Calculated properties

An O atom (neighbours Ga at 1.83 Å (which has 4 O), Ga at 1.84 Å (3 O), Zn at 1.96 Å (4 O); 2.39 Å from the defect) at an O vacancy (charge +1; the missing O was bonded to 2 In and 1 Ga; nearest metals Ga at 1.6 Å, In at 2.5 Å, In at 2.6 Å, Zn at 2.9 Å and Ga at 2.9 Å) in amorphous indium gallium zinc oxide with an atomic ratio of In:Ga:Zn = 2:3:1 was studied in HSE06 on r2SCAN geometries (remark: not checked against measurements; a learned potential made the glass; this form is never the stable one in HSE06), where its isotropic ¹⁷O hyperfine coupling equals -90.0 MHz, its principal ¹⁷O hyperfine value (smallest in size) equals -81.0 MHz, its principal ¹⁷O hyperfine value (middle in size) equals -81.0 MHz and its principal ¹⁷O hyperfine value (largest in size) equals -107 MHz.
An O atom (neighbours Zn at 1.98 Å (which has 4 O), Zn at 1.98 Å (5 O), Ga at 2.13 Å (5 O), In at 2.24 Å (5 O); 3.35 Å from the defect) at an O vacancy (charge +1; the missing O was bonded to 1 In, 1 Ga and 1 Zn; nearest metals Ga at 1.7 Å, In at 2.0 Å, Zn at 2.5 Å, Ga at 3.2 Å and Ga at 3.5 Å) in amorphous In-Ga-Zn oxide (In:Ga:Zn = 1:4:1) was studied in HSE06 on r2SCAN geometries (remark: not checked against measurements; a learned potential made the glass; this form is never the stable one in HSE06), where its isotropic ¹⁷O hyperfine coupling equals -45.7 MHz, its principal ¹⁷O hyperfine value (smallest in size) equals -32.7 MHz, its principal ¹⁷O hyperfine value (middle in size) equals -32.7 MHz and its principal ¹⁷O hyperfine value (largest in size) equals -71.5 MHz.
Within HSE06 on r2SCAN geometries, an O atom (neighbours Ga at 1.82 Å (which has 4 O), Ga at 1.89 Å (3 O), Ga at 1.93 Å (5 O); 2.98 Å from the defect) at an O vacancy holding one H (charge 0; as H on metal; the missing O was bonded to 2 Ga and 2 Zn; nearest metals Ga at 1.6 Å, Ga at 1.7 Å, Zn at 2.1 Å, Zn at 2.4 Å and Zn at 2.9 Å) in Ga-Zn-O in the amorphous phase (Ga:Zn at. ratio 1:1) (remark: not checked against measurements; a learned potential made the glass; this form is never the stable one in HSE06) is found to have an isotropic ¹⁷O hyperfine coupling of -29.4 MHz, a principal ¹⁷O hyperfine value (smallest in size) of -21.8 MHz, a principal ¹⁷O hyperfine value (middle in size) of -21.8 MHz and a principal ¹⁷O hyperfine value (largest in size) of -44.7 MHz.
Within HSE06 on r2SCAN geometries, an O atom (neighbours Ga at 1.87 Å (which has 3 O), Zn at 2.06 Å (4 O), In at 2.17 Å (5 O), Zn at 2.24 Å (4 O); 3.23 Å from the defect) at an O vacancy (charge +1; the missing O was bonded to 2 Ga and 1 Zn; nearest metals Ga at 1.6 Å, Zn at 2.2 Å, Ga at 2.7 Å, Zn at 2.9 Å and Ga at 3.4 Å) in amorphous indium gallium zinc oxide with an atomic ratio of In:Ga:Zn = 2:1:2 (remark: not checked against measurements; a learned potential made the glass; this form is never the stable one in HSE06) is found to have an isotropic ¹⁷O hyperfine coupling of -28.6 MHz, a principal ¹⁷O hyperfine value (smallest in size) of -18.2 MHz, a principal ¹⁷O hyperfine value (middle in size) of -18.5 MHz and a principal ¹⁷O hyperfine value (largest in size) of -48.9 MHz.
Within r²SCAN, an O atom (neighbours In at 2.11 Å (which has 4 O), In at 2.14 Å (4 O), In at 2.20 Å (5 O), In at 2.32 Å (6 O); 3.58 Å from the defect) at an O vacancy holding one H (charge 0; as H on metal; the missing O was bonded to 2 In and 1 Zn; nearest metals In at 1.8 Å, In at 1.9 Å, Zn at 2.2 Å, Zn at 2.5 Å and In at 3.5 Å) in a-InGaZnO4 at a low density of 5.24 g/cm³ (remark: not checked against measurements; a learned potential made the glass; this form is never the stable one in HSE06) is found to have an isotropic ¹⁷O hyperfine coupling of -38.8 MHz, a principal ¹⁷O hyperfine value (smallest in size) of -30.7 MHz, a principal ¹⁷O hyperfine value (middle in size) of -30.8 MHz and a principal ¹⁷O hyperfine value (largest in size) of -55.0 MHz.
Within LAK on r2SCAN geometries, an O atom (neighbours Zn at 1.96 Å (which has 4 O), Zn at 1.97 Å (4 O), Zn at 2.01 Å (4 O), Zn at 2.02 Å (4 O); 2.6 Å from the defect) at interstitial H (charge 0; as H on metal; nearest metals Zn at 1.7 Å, In at 2.4 Å, Zn at 2.8 Å, In at 2.9 Å and Zn at 3.1 Å) in amorphous In-Zn oxide (In:Zn = 1:2) (remark: a learned potential made the glass; the structure isn't a minimum in HSE06; this form is never the stable one in HSE06) is found to have an isotropic ¹⁷O hyperfine coupling of -28.3 MHz, a principal ¹⁷O hyperfine value (smallest in size) of -12.4 MHz, a principal ¹⁷O hyperfine value (middle in size) of -12.5 MHz and a principal ¹⁷O hyperfine value (largest in size) of -60.0 MHz.
Within r²SCAN, an O atom (neighbours Ga at 1.78 Å (which has 3 O), Zn at 1.96 Å (5 O), Zn at 2.03 Å (4 O); 3.0 Å from the defect) at an O vacancy (charge +1; the missing O was bonded to 1 In and 3 Ga; nearest metals Ga at 1.6 Å, Ga at 1.8 Å, Ga at 2.3 Å, In at 2.4 Å and Ga at 3.2 Å) in amorphous indium gallium zinc oxide with an atomic ratio of In:Ga:Zn = 1:3:2 (remark: not checked against measurements; a learned potential made the glass; this form is never the stable one in HSE06) is found to have an isotropic ¹⁷O hyperfine coupling of -30.3 MHz, a principal ¹⁷O hyperfine value (smallest in size) of -11.4 MHz, a principal ¹⁷O hyperfine value (middle in size) of -11.6 MHz and a principal ¹⁷O hyperfine value (largest in size) of -67.8 MHz.
Within LAK on r2SCAN geometries, an O atom (neighbours Ga at 1.82 Å (which has 4 O), Ga at 1.90 Å (4 O), Ga at 1.92 Å (5 O); 2.94 Å from the defect) at an O vacancy (charge +1; the missing O was bonded to 3 Ga; nearest metals Ga at 1.7 Å, Ga at 1.7 Å, Ga at 1.8 Å, Ga at 3.7 Å and Ga at 3.7 Å) in amorphous-phase Ga2O3 (remark: not checked against measurements; a learned potential made the glass; this form is never the stable one in HSE06) is found to have an isotropic ¹⁷O hyperfine coupling of -74.0 MHz, a principal ¹⁷O hyperfine value (smallest in size) of -61.0 MHz, a principal ¹⁷O hyperfine value (middle in size) of -61.0 MHz and a principal ¹⁷O hyperfine value (largest in size) of -101 MHz.
Within LAK on r2SCAN geometries, an O atom (neighbours Ga at 1.87 Å (which has 4 O), Ga at 1.90 Å (4 O), Zn at 2.05 Å (4 O), Zn at 2.19 Å (4 O); H at 2.22 Å; 2.22 Å from the defect) at interstitial H (charge 0; as H on metal; nearest metals Zn at 1.8 Å, Zn at 1.8 Å, Ga at 2.4 Å, Ga at 2.7 Å and Zn at 3.0 Å) in amorphous indium gallium zinc oxide with an atomic ratio of In:Ga:Zn = 1:3:6 (remark: a learned potential made the glass; the structure isn't a minimum in HSE06; this form is never the stable one in HSE06) is found to have an isotropic ¹⁷O hyperfine coupling of -41.5 MHz, a principal ¹⁷O hyperfine value (smallest in size) of -29.3 MHz, a principal ¹⁷O hyperfine value (middle in size) of -29.4 MHz and a principal ¹⁷O hyperfine value (largest in size) of -65.7 MHz.
An O atom (neighbours Ga at 1.88 Å (which has 4 O), Ga at 1.89 Å (4 O), Ga at 1.90 Å (3 O); 3.1 Å from the defect) at an O vacancy (charge +1; the missing O was bonded to 2 In, 1 Ga and 1 Zn; nearest metals Ga at 1.8 Å, In at 2.2 Å, In at 2.6 Å, Zn at 2.7 Å and Ga at 3.7 Å) in amorphous indium gallium zinc oxide with an atomic ratio of In:Ga:Zn = 3:1:2 was studied in LAK on r2SCAN geometries (remark: not checked against measurements; a learned potential made the glass; it may ionize in a larger cell; this form is never the stable one in HSE06), where its isotropic ¹⁷O hyperfine coupling equals -68.3 MHz, its principal ¹⁷O hyperfine value (smallest in size) equals -58.7 MHz, its principal ¹⁷O hyperfine value (middle in size) equals -58.9 MHz and its principal ¹⁷O hyperfine value (largest in size) equals -87.5 MHz.
Within HSE06 on r2SCAN geometries, an O atom (neighbours Zn at 1.97 Å (which has 4 O), In at 2.15 Å (4 O), In at 2.23 Å (6 O), Ga at 2.28 Å (5 O); 2.28 Å from the defect) at an O vacancy (charge +1; the missing O was bonded to 1 In and 2 Zn; nearest metals Zn at 1.8 Å, In at 1.8 Å, Zn at 1.9 Å, Ga at 3.5 Å and Ga at 3.7 Å) in amorphous indium gallium zinc oxide with an atomic ratio of In:Ga:Zn = 1:2:1 (remark: not checked against measurements; a learned potential made the glass; this form is never the stable one in HSE06) is found to have an isotropic ¹⁷O hyperfine coupling of -91.0 MHz, a principal ¹⁷O hyperfine value (smallest in size) of -75.0 MHz, a principal ¹⁷O hyperfine value (middle in size) of -75.0 MHz and a principal ¹⁷O hyperfine value (largest in size) of -124 MHz.
Within r²SCAN, an O atom (neighbours Ga at 1.89 Å (which has 3 O), In at 2.22 Å (5 O), In at 2.27 Å (6 O), In at 2.36 Å (5 O); 2.65 Å from the defect) at an O vacancy (charge +1; the missing O was bonded to 3 In and 1 Ga; nearest metals Ga at 1.8 Å, In at 2.3 Å, In at 2.4 Å, In at 3.2 Å and In at 3.7 Å) in In-Ga-O in the amorphous phase (In:Ga at. ratio 3:1) (remark: not checked against measurements; a learned potential made the glass; it may ionize in a larger cell; this form is never the stable one in HSE06) is found to have an isotropic ¹⁷O hyperfine coupling of -85.0 MHz, a principal ¹⁷O hyperfine value (smallest in size) of -74.0 MHz, a principal ¹⁷O hyperfine value (middle in size) of -75.0 MHz and a principal ¹⁷O hyperfine value (largest in size) of -107 MHz.